Computed values

| Formula | Symmetry | Case | Functional | Remark | Result |
|---|---|---|---|---|---|
| PtPd₄Mg₅ | No. 123 | +3.38% shear deformation between [100] and [001] | HSE | doubtful | average DOS within approximately ±0.2 eV of the Fermi level 0.229 states/eV per atom |
| CaBaP | No. 129 | - | PBEsol+D3(BJ) | - | minimum optical phonon frequency ω_min at the Γ point (imaginary modes negative) 64.34 1/cm |
| Cu₅Co₃Ti₈ | No. 99 | - | GGA-PBEsol | - | volume 13.4 Å^3/atom |
| Al₄BaO₇ | No. 15 | +1.2% strain applied along the [001] axis | MACE-MPA-0 (machine-learned potential) | - | ΔE vs. the undeformed cell 0.982 meV per atom; σ_uniaxial (tensile > 0) 1.833 GPa |